Computed values

formula, symmetry, case, functional, remark, result
CaAg, #63, "(0 1 0) slab, 17.1-Å-thick slab", DFT-LDA, doubtful, density of states within about 0.2 eV of the Fermi level 0.640 states/eV per atom
Li2Ag5, #12, -, PET-OMAD-S (machine-learned potential), -, shear modulus (Hill average) 29.98 GPa; Young's modulus (Hill average) 78.24 GPa